DFT results

Q: What does r²SCAN give for a neutral Ge vacancy in Na2MnGeO4 in Pc (32-atom cell)?
A: The average displacement of first-nearest-neighbor atoms away from the defect site is 0.456 Å and the maximum host-atom displacement is 0.965 Å.

Task: estimate the HISS result for the (100) face of CuIn in #87 (4.7 Å thick).
Answer: work function Φ 4.26 eV

Q: What does r²SCAN give for a neutral native Y interstitial (Y_i) in IrYZn in #157 (27 atoms per supercell) (remark: doubtful: a label or description may not fit the structure that was computed)?
A: The maximum host-atom displacement is 2.483 Å.

Task: estimate the HSE06 result for Al5CoNi2Ru2 in #123.
Answer: spin polarisation near the Fermi level 3.27 % and maximum local spin moment 1.085 μB

Q: What does r²SCAN give for the (010) face of O4SbTl in #65 (10.8 Å thick)?
A: The surface formation energy is 0.49 J m-2.

Q: What does PBEsol give for CLaSc in #59?
A: The ΔHf is -0.30 eV/atom.

Q: What does PBEsol give for neutral antisite Si on the Ge sublattice (Si_Ge) (site 5 of 7) in C4Ge7Si in #156 (pure-element reservoirs, 36-atom supercell)?
A: The defect formation enthalpy ΔHf is -0.57 eV.

Task: estimate the PBEsol result for Hf-site Ca (Ca_Hf) in HfSi2 in #15 (on 1 of 10 sublattice sites).
Answer: N(E) within ~0.4 eV of EF 0.210 states/eV per atom

Task: estimate the bond-order (force field) result for the (010) face of Cd2Te3Zn in #9 (6.7 Å thick).
Answer: surface formation energy 0.63 J m-2

Q: What does HSE06 give for Sb substituting for Pb (site 2 of 2) in Pb4Sn3Se7 in C2/m (1 in 12) (remark: doubtful: the cells may differ in a second way, such as a distortion that only some of them made, so their differences needn't come from the stated change)?
A: The calculated largest eigenvalue gap in the neighborhood of the Fermi level is 0.365 eV.

Q: What does r²SCAN give for a neutral missing Ru atom (v_Ru) in RuYZn2 in #139 (pure-element reservoirs, 32-atom supercell)?
A: The defect formation enthalpy ΔHf is 1.13 eV.

Task: estimate the MS1 result for Ag-site Mg (Mg_Ag) in AgPd5Si in #123 (on 1 of 4 sublattice sites).
Answer: N(E) within ~0.4 eV of EF 0.591 states/eV per atom